{"formula": "Au self-diffusion along the Σ5 (310)[001] symmetric tilt boundary in fcc Au", "xc": "DFT (PBEsol)", "remark": "the same calculation in r2SCAN missed its lab check; may depend on the cell's width", "migration barrier of the Au vacancy (along [1-30]) [eV]": 0.47}